Calculated properties

NiHf11O24 (space group P-1)
functional: r²SCAN+U
E_f: -3.59 eV/atom

Be2PoTe (space group P-4m2)
functional: r²SCAN
atomic volume: 23.9 Å³ per atom

La2YMgO5Cl (space group P21/c)
functional: r²SCAN+rVV10
modulus of rigidity: 52 GPa
Young's modulus of elasticity: 133 GPa

double perovskite La2MgTiO6
functional: r²SCAN
modulus of rigidity: 90.9 GPa
Young's modulus of elasticity: 229 GPa

BaZr2IrTe6 (space group C2/m)
functional: r²SCAN
B_0: 27 GPa

Al2SiS (space group I-42d)
functional: HSE06
atomic volume: 21.6 Å³ per atom

BaMgH3Cl (space group Pnma)
functional: r²SCAN
E_f: -1.02 eV/atom

Cs2Sc5S6 (space group R-3m)
functional: r²SCAN+rVV10
E_f: -1.90 eV/atom